First-principles data

| Crystal | Space group | Case | Theory | Remark | Result |
|---|---|---|---|---|---|
| WMoSe4 | P-6m2 | - | r2SCAN+rVV10 | - | lowest zone-center optical phonon frequency (negative if imaginary) 23.37 cm⁻¹ |
| GaN | - | -2% [1-100] uniaxial strain | PET-OMat-S (machine-learned potential) | - | lowest zone-center optical phonon frequency (negative if imaginary) 139.9 cm⁻¹ |
| wurtzite GaSb | P63mc, hexagonal | - | DFT-PBEsol | - | lowest zone-center optical phonon frequency (negative if imaginary) 38.04 cm⁻¹ |
| NiF2 | - | 2D form | DFT (LDA) | doubtful | lowest zone-center optical phonon frequency (negative if imaginary) 311.0 cm⁻¹ |
| MgPbO2 | - | 2D form | DFT-PBE | - | lowest zone-center optical phonon frequency (negative if imaginary) 176.2 cm⁻¹ |
| ordered Sn0.25Si0.75O2 | Immm, orthorhombic | (010) biaxial strain, ε = +1.5% | DFT-PBEsol | - | lowest zone-center optical phonon frequency (negative if imaginary) -150.8 cm⁻¹; ε∞ (isotropic average) 3.805; directionally averaged long-wavelength refractive index 1.951 |
| GaAlBAs3 | P3m1, trigonal | +1.6% biaxial strain parallel to (0001), zero out-of-plane strain | SevenNet-0 (machine-learned potential) | - | lowest zone-center optical phonon frequency (negative if imaginary) 62.20 cm⁻¹ |
| SrMg2N2 | P-3m1, trigonal | (0001) biaxial strain, ε = -3.6% | DFT-PBE | - | lowest zone-center optical phonon frequency (negative if imaginary) 131.8 cm⁻¹; ε∞ (isotropic average) 6.160; directionally averaged long-wavelength refractive index 2.482 |
| WC-type CrC | - | (0001) biaxial strain, ε = -2% | DFT-PBEsol | - | lowest zone-center optical phonon frequency (negative if imaginary) 606.9 cm⁻¹ |
| LiBr | P63mc, hexagonal | in the unit cell of LiCl | DFT-PBE | - | lowest zone-center optical phonon frequency (negative if imaginary) 37.06 cm⁻¹ |
| V2WTa | Fm-3m, cubic | - | PET-OMat-S (machine-learned potential) | - | lowest zone-center optical phonon frequency (negative if imaginary) 131.2 cm⁻¹ |
| ZrTiCo2Bi2 | P-4m2 | - | DFT (LDA) | - | lowest zone-center optical phonon frequency (negative if imaginary) 70.79 cm⁻¹ |